Compound, Space group, System, Method, Remark, Result
CdI2, -, "sheet, under +1% of biaxial strain in its plane", DFT (LDA), -, electron affinity 4.14 eV
Au6Cs4S5, P31m, "neutral Au vacancy (VAu), 30-atom simulation cell, with respect to the elemental phases", PET-OMat-S (machine-learned potential), -, formation energy 0.99 eV
AlAsGa2P2, P3m1, "substitutional Ge on the P site (GeP) (next to 3 Al and 1 Ga), 1 of 8 replaced", DFT-HSE06, doubtful, net spin moment of the cell 0.000 μB; largest spin moment on one atom 0.000 μB
Al3As6Ga2In3P2, Pm, -, DFT-PBE, -, formation energy -0.37 eV/atom
CsF2K, P4/mmm, -, DFT-PBEsol, doubtful, hole mass (harmonic mean over directions) 1.506 m_e
rock-salt SnSe, Fm-3m, "(110) surface, 10.5 Å film", SCAN, -, surface energy 0.41 J/m2
Bi2GeSb2Te7, P3m1, "neutral Sb vacancy (VSb) (site 2 of 2), 36-atom simulation cell, with respect to the elemental phases", r2SCAN+rVV10, doubtful: it includes the strain energy of another functional's geometry, formation energy 2.03 eV
LaYSc2O6, Cm, "(010) surface, 3.5 Å film", TPSS, -, electron affinity 2.06 eV